DFT results

## hexagonal KSc(SeO3)2 [P63mc, #186]
r²SCAN results
size of the Sc NMR quadrupolar coupling C_Q: 7.14 MHz
highest-frequency Sc NQR line: 1.53 MHz

## CaZrGeO5 [C2/c]
r²SCAN results
size of the Zr NMR quadrupolar coupling C_Q: 57.3 MHz
highest-frequency Zr NQR line: 16.6 MHz
V_zz at the Ge nucleus: 2.67 ×10²¹ V/m²
Ge-site field-gradient asymmetry parameter: 0.82
size of the Ge NMR quadrupolar coupling C_Q: 12.7 MHz
highest-frequency Ge NQR line: 1.99 MHz

## triclinic C22H26N4O2S2 [P-1, #2]
r2SCAN+rVV10 results
size of the S NMR quadrupolar coupling C_Q: 34.3 MHz
highest-frequency S NQR line: 18.7 MHz

## orthorhombic KCaIBr2 [Cmcm, #63]
r2SCAN+rVV10 results
size of the Ca NMR quadrupolar coupling C_Q: 0.735 MHz
highest-frequency Ca NQR line: 0.155 MHz
V_zz at the I nucleus: -15.4 ×10²¹ V/m²
I-site field-gradient asymmetry parameter: 0.68
size of the I NMR quadrupolar coupling C_Q: 257 MHz
highest-frequency I NQR line: 71.6 MHz

## monoclinic C10H10CoN12O2 [P21/c, #14]
r2SCAN+rVV10 results
size of the O NMR quadrupolar coupling C_Q: 7.57 MHz
highest-frequency O NQR line: 2.09 MHz

## rhombohedral Na2Pt3In [R-3m, #166]
r²SCAN results
size of the In NMR quadrupolar coupling C_Q: 406 MHz
highest-frequency In NQR line: 67.7 MHz

## BaCa2Cu2Ge2 [R-3m]
r²SCAN results
size of the Ca NMR quadrupolar coupling C_Q: 2.16 MHz
highest-frequency Ca NQR line: 0.464 MHz
V_zz at the Cu nucleus: 8.48 ×10²¹ V/m²
Cu-site field-gradient asymmetry parameter: 0.00
size of the Cu NMR quadrupolar coupling C_Q: 45.1 MHz
highest-frequency Cu NQR line: 22.6 MHz

## tetragonal SrPdBN [P4/nmm, #129]
r²SCAN results
size of the B NMR quadrupolar coupling C_Q: 2.74 MHz
highest-frequency B NQR line: 1.37 MHz
V_zz at the N nucleus: -3.55 ×10²¹ V/m²
N-site field-gradient asymmetry parameter: 0.00
size of the N NMR quadrupolar coupling C_Q: 1.75 MHz
highest-frequency N NQR line: 1.32 MHz

## monoclinic LiSr3MoO6 [C2/c, #15]
r2SCAN+U results
size of the Mo NMR quadrupolar coupling C_Q: 3.25 MHz
highest-frequency Mo NQR line: 0.961 MHz

## monoclinic C10H12N2O6S2 [P21/c, #14]
r2SCAN+rVV10 results
size of the S NMR quadrupolar coupling C_Q: 2.53 MHz
highest-frequency S NQR line: 1.33 MHz

## rhombohedral Mg2Ni3Sb [R-3m, #166]
r²SCAN results
size of the Ni NMR quadrupolar coupling C_Q: 15.3 MHz
highest-frequency Ni NQR line: 8.30 MHz
V_zz at the Sb nucleus: -11.6 ×10²¹ V/m²
Sb-site field-gradient asymmetry parameter: 0.00
size of the Sb NMR quadrupolar coupling C_Q: 153 MHz
highest-frequency Sb NQR line: 45.8 MHz

## monoclinic Cs2La2PaS6 [C2/m, #12]
r2SCAN+rVV10 results
size of the La NMR quadrupolar coupling C_Q: 40.7 MHz
highest-frequency La NQR line: 8.73 MHz

## C15H17NO2S [P-1]
r2SCAN+rVV10 results
size of the S NMR quadrupolar coupling C_Q: 6.24 MHz
highest-frequency S NQR line: 3.18 MHz

## monoclinic Bi2CuRuO6 [P21/c, #14]
r2SCAN+U results
size of the Cu NMR quadrupolar coupling C_Q: 23.0 MHz
highest-frequency Cu NQR line: 12.9 MHz
V_zz at the Ru nucleus: 3.31 ×10²¹ V/m²
Ru-site field-gradient asymmetry parameter: 0.96
size of the Ru NMR quadrupolar coupling C_Q: 36.8 MHz
highest-frequency Ru NQR line: 9.81 MHz

## tetragonal MgZn2BeO4 [I-42m, #121]
r²SCAN results
size of the Zn NMR quadrupolar coupling C_Q: 5.45 MHz
highest-frequency Zn NQR line: 1.63 MHz
V_zz at the Be nucleus: -0.006 ×10²¹ V/m²
Be-site field-gradient asymmetry parameter: 0.00
size of the Be NMR quadrupolar coupling C_Q: 0.0073 MHz
highest-frequency Be NQR line: 0.0037 MHz

## tetragonal Hf4Rh3Zn [I4/mmm, #139]
r²SCAN results
size of the Zn NMR quadrupolar coupling C_Q: 7.35 MHz
highest-frequency Zn NQR line: 2.20 MHz

## KMnSn3O8 [Cm]
r2SCAN+U results
size of the Mn NMR quadrupolar coupling C_Q: 60.2 MHz
highest-frequency Mn NQR line: 18.1 MHz

## YRhGe2 [R-3m]
r²SCAN results
size of the Ge NMR quadrupolar coupling C_Q: 25.0 MHz
highest-frequency Ge NQR line: 4.16 MHz

## monoclinic Hf2CuAs [P21/m, #11]
r²SCAN results
size of the As NMR quadrupolar coupling C_Q: 22.0 MHz
highest-frequency As NQR line: 11.1 MHz

## hexagonal ThBeSn [P63/mmc, #194]
r²SCAN results
size of the Be NMR quadrupolar coupling C_Q: 0.127 MHz
highest-frequency Be NQR line: 0.063 MHz
V_zz at the Sn nucleus: -1.73 ×10²¹ V/m²
Sn-site field-gradient asymmetry parameter: 0.00

## TlMnScBr6 [P-31c]
r2SCAN+U+rVV10 results
size of the Br NMR quadrupolar coupling C_Q: 96.1 MHz
highest-frequency Br NQR line: 48.4 MHz

## hexagonal Pd3Au2In3 [P63/mcm, #193]
r²SCAN results
size of the In NMR quadrupolar coupling C_Q: 210 MHz
highest-frequency In NQR line: 34.8 MHz

## rhombohedral Sr3Sc(BO3)3 [R-3, #148]
r²SCAN results
size of the B NMR quadrupolar coupling C_Q: 2.65 MHz
highest-frequency B NQR line: 1.33 MHz

## tetragonal Cs2NpCl4F2 [I4/mmm, #139]
r2SCAN+U results
size of the Cl NMR quadrupolar coupling C_Q: 6.06 MHz
highest-frequency Cl NQR line: 3.08 MHz
V_zz at the F nucleus: 2.41 ×10²¹ V/m²
F-site field-gradient asymmetry parameter: 0.00

## tetragonal CaPd4Zn8 [I4/mmm, #139]
r²SCAN results
size of the Pd NMR quadrupolar coupling C_Q: 117 MHz
highest-frequency Pd NQR line: 35.2 MHz

## tetragonal Ga2AlSb3 [I-4m2, #119]
r2SCAN+rVV10 results
size of the Al NMR quadrupolar coupling C_Q: 0.063 MHz
highest-frequency Al NQR line: 0.019 MHz

## La4NiPd [P4/mcc]
r²SCAN results
size of the Ni NMR quadrupolar coupling C_Q: 1.62 MHz
highest-frequency Ni NQR line: 0.808 MHz
V_zz at the Pd nucleus: -3.20 ×10²¹ V/m²
Pd-site field-gradient asymmetry parameter: 0.00
size of the Pd NMR quadrupolar coupling C_Q: 51.0 MHz
highest-frequency Pd NQR line: 15.3 MHz

## MgCuAg [P4/nmm]
r²SCAN results
size of the Cu NMR quadrupolar coupling C_Q: 9.81 MHz
highest-frequency Cu NQR line: 4.91 MHz
V_zz at the Ag nucleus: -0.48 ×10²¹ V/m²
Ag-site field-gradient asymmetry parameter: 0.00

## orthorhombic RbMnP3O9 [Pnma, #62]
r2SCAN+U results
size of the Mn NMR quadrupolar coupling C_Q: 5.52 MHz
highest-frequency Mn NQR line: 1.53 MHz

## RbSnICl2 [P21/m]
r2SCAN+rVV10 results
size of the Cl NMR quadrupolar coupling C_Q: 24.6 MHz
highest-frequency Cl NQR line: 12.3 MHz

## PbFeNpO6 [P-31c]
r2SCAN+U results
size of the O NMR quadrupolar coupling C_Q: 2.17 MHz
highest-frequency O NQR line: 0.630 MHz

## monoclinic Ba3Zn2Ge2 [C2/m, #12]
r²SCAN results
size of the Ge NMR quadrupolar coupling C_Q: 49.9 MHz
highest-frequency Ge NQR line: 8.09 MHz